{"compound": "cubic BAs", "system": "Sn substituting for As, substituted fraction x = 1/27", "method": "SevenNet-l3i5 (machine-learned potential)", "substitution energy [eV]": 1.1}
{"compound": "Co3Ti3GeSi2", "space_group": "P-6, hexagonal", "system": "Ga substituting for Si (next to 3 Co and 6 Ti), substituted fraction x = 1/6", "method": "DFT (PBEsol)", "substitution energy [eV]": 1.3}
{"compound": "SnSi3", "space_group": "R3m", "system": "P substituting for Si (next to 4 Si), 1 in 21", "method": "PET-OMat-S (machine-learned potential)", "substitution energy [eV]": 0.4}
{"compound": "AlZnScO4", "space_group": "R3m, rhombohedral", "system": "Li substituting for Zn, at a (0001) biaxial strain of -3% (ordered structure's axes), site fraction 1/4", "method": "r2SCAN meta-GGA", "substitution energy [eV]": 0.9}
{"compound": "GaAl3O6", "space_group": "R3", "system": "Ge substituting for Ga, 1 in 4", "method": "r2SCAN meta-GGA", "substitution energy [eV]": 3.5}
{"compound": "AlIn5N6", "space_group": "P3m1, trigonal", "system": "O substituting for N (site 4 of 6), substituted fraction x = 1/24", "method": "MACE-MPA-0 (machine-learned potential)", "substitution energy [eV]": -2.8}
{"compound": "Mo", "space_group": "Im-3m", "system": "Fe substituting for Mo, 1 in 32", "method": "PET-OMat-S (machine-learned potential)", "substitution energy [eV]": 0.7}
{"compound": "Ga2In3P3As2", "space_group": "Cm, monoclinic", "system": "Sn substituting for In (site 2 of 3), substituted fraction x = 1/9", "method": "DFT (PBE)", "remark": "doubtful", "substitution energy [eV]": 0.8}
{"compound": "In3PSb2", "space_group": "P3m1", "system": "Pb substituting for In (next to 4 Sb), 1 in 12", "method": "PBE+D3(BJ)", "remark": "doubtful: it includes the strain energy of another functional's geometry", "substitution energy [eV]": 0.9}
{"compound": "NaBiSn2O6", "space_group": "R3", "system": "Sb substituting for Sn (site 2 of 2), 1 in 6", "method": "DFT (PBEsol)", "remark": "doubtful", "substitution energy [eV]": 1.3}
{"compound": "cubic Laves phase Al2Sc", "system": "Zr substituting for Sc, substituted fraction x = 1/8", "method": "r2SCAN+SOC", "substitution energy [eV]": -0.2}
{"compound": "Hg2Cd2SeTe3", "space_group": "P3m1, trigonal", "system": "As substituting for Se, substituted fraction x = 1/4", "method": "MACE-MPA-0 (machine-learned potential)", "substitution energy [eV]": 0.8}
{"compound": "SiGe", "space_group": "P3m1", "system": "As substituting for Ge (site 3 of 6), 1 in 18", "method": "DFT-LDA", "substitution energy [eV]": 0.5}
{"compound": "ordered NbS1.5Se0.5", "space_group": "P3m1, trigonal", "system": "Br substituting for Se, substituted fraction x = 1/4", "method": "PBE+D3(BJ)", "substitution energy [eV]": -0.7}
{"compound": "layered alpha-AlLiO2", "system": "N substituting for O, in-plane biaxial strain of -0.75%, (0001) orientation (pseudocubic {111}), 1-in-14 substitution", "method": "SevenNet-0 (machine-learned potential)", "substitution energy [eV]": 5.5}
{"compound": "greenockite (CdS)", "system": "In substituting for Cd, substituted fraction x = 1/18", "method": "DFT (PBEsol)", "substitution energy [eV]": 0.8}
{"compound": "TiCoNiSi6", "space_group": "P3m1", "system": "Cu substituting for Si (next to 3 Co, 6 Si and 1 Ti), 1 in 24", "method": "DFT (PBE)", "substitution energy [eV]": 0.8}
{"compound": "SnSSe", "space_group": "P3m1", "system": "Sb substituting for Se, under -1.2% of biaxial strain in the (0001) plane, 1 in 9", "method": "r2SCAN meta-GGA", "remark": "doubtful: it includes the strain energy of another functional's geometry", "substitution energy [eV]": 2.1}
{"compound": "Si6GeSn5", "space_group": "P3m1, trigonal", "system": "Mg substituting for Sn (site 5 of 5), substituted fraction x = 1/15", "method": "rev-vdW-DF2", "remark": "doubtful: it includes the strain energy of another functional's geometry", "substitution energy [eV]": 0.9}
{"compound": "Pd7Li", "space_group": "Fm-3m, cubic", "system": "Ga substituting for Li, substituted fraction x = 1/4", "method": "r2SCAN+rVV10", "remark": "doubtful: it includes the strain energy of another functional's geometry", "substitution energy [eV]": -0.6}
{"compound": "yavapaiite-type BaGeP2O8", "space_group": "C2/m, monoclinic", "system": "Cl substituting for O (4-fold site), substituted fraction x = 1/24", "method": "vdW-DF-cx", "remark": "doubtful: it includes the strain energy of another functional's geometry", "substitution energy [eV]": 3.8}
{"compound": "TaHfSe4", "space_group": "P-3m1, trigonal", "system": "P substituting for Se (next to 3 Hf), substituted fraction x = 1/16", "method": "rev-vdW-DF2", "substitution energy [eV]": 1.5}
{"compound": "ordered Ge0.5Sn0.5O2", "space_group": "Cmmm, orthorhombic", "system": "vanadium substituting for Ge, substituted fraction x = 1/4", "method": "DFT-LDA", "remark": "doubtful: it includes the strain energy of another functional's geometry", "substitution energy [eV]": -2.1}
{"compound": "Al2GaInO6", "space_group": "R3, rhombohedral", "system": "Sn substituting for Ga, substituted fraction x = 1/4", "method": "PET-OMat-S (machine-learned potential)", "substitution energy [eV]": 2.0}
{"compound": "Al3In2P4As", "space_group": "R3m, rhombohedral", "system": "Sn substituting for In (next to 4 P), substituted fraction x = 1/8", "method": "TPSS", "remark": "doubtful: it includes the strain energy of another functional's geometry", "substitution energy [eV]": 1.1}
{"compound": "wurtzite MgO", "system": "In substituting for Mg, substituted fraction x = 1/18", "method": "PET-MAD-S 1.6 (machine-learned potential)", "substitution energy [eV]": 3.9}
{"compound": "WMoN2", "space_group": "P3m1", "system": "O substituting for N (site 2 of 4), 1 in 16", "method": "DFT (PBE)", "substitution energy [eV]": -0.2}
{"compound": "GaInCdSe4", "space_group": "I-4, tetragonal", "system": "Pb substituting for Ga, substituted fraction x = 1/5", "method": "r2SCAN meta-GGA", "remark": "doubtful: it includes the strain energy of another functional's geometry", "substitution energy [eV]": 1.6}
{"compound": "WNbTaP3", "space_group": "P3m1, trigonal", "system": "vanadium substituting for Ta, substituted fraction x = 1/4", "method": "optB86b-vdW", "remark": "doubtful: it includes the strain energy of another functional's geometry", "substitution energy [eV]": 0.3}
{"compound": "MoTaS4", "space_group": "P-6m2, hexagonal", "system": "vanadium substituting for Mo, 1-in-4 doping, with +1% equibiaxial strain parallel to (0001)", "method": "r2SCAN+rVV10", "substitution energy [eV]": 0.0}
{"compound": "SiO2", "space_group": "P1", "system": "Ag substituting for Si (site 2 of 4), 1 in 8", "method": "DFT (PBE)", "remark": "doubtful", "substitution energy [eV]": 11.0}
{"compound": "CuLaBaBO5", "space_group": "P4bm, tetragonal", "system": "In substituting for Cu, substituted fraction x = 1/4", "method": "DFT (PBE)", "remark": "doubtful: it includes the strain energy of another functional's geometry", "substitution energy [eV]": -1.0}